Calculated properties

transition-state theory on r2SCAN+rVV10 predicts that the reaction [C7H8N]* + HfCl4 → Cl* + [C7H8N]HfCl3 at a full inhibitor layer of p-toluidine (bound by toluidine + OH* → C7H8N* + H2O; 4.2 per nm²) on amorphous HfO2 with 6.7×10¹⁴ OH/cm² (A = 1.19 nm², P = 10 Pa) (remark: not checked against measurements; one patch of a glass that a learned potential made; with estimated vibrations) has an EA (Arrhenius) for volatile product desorption at 250 °C of 0.75 eV, a log10 of the prefactor of desorption of the gaseous product in s⁻¹ at 250 °C of 20.1 and a log10 k in s⁻¹ for the product desorption step at 250 °C of 12.8.
transition-state theory on ωB97M-V//r2SCAN+rVV10 predicts that the reaction [C8H17O3P]H* + Hf(NMe2)4 → [C8H17O3P]Hf(NMe2)3* + HNMe2 (Hf(NMe2)4 = tetrakis(dimethylamido)hafnium) at a full inhibitor layer of octylphosphonic acid (bound by OctPO3H2 + OH* → PC8H18O3* + H2O; 4.1 per nm²), less one molecule per cell, on amorphous SiO2 with 4.1×10¹⁴ OH/cm² (A = 1.45 nm², P = 10 Pa) (remark: not checked against measurements; one patch of a glass that a learned potential made; the reference layer relaxed to a lower form; the separated products may be too high; the slab has a lower form; with estimated vibrations) has an EA (Arrhenius) for volatile product desorption at 250 °C of 0.58 eV and a log10 k in s⁻¹ for the product desorption step at 250 °C of 8.9.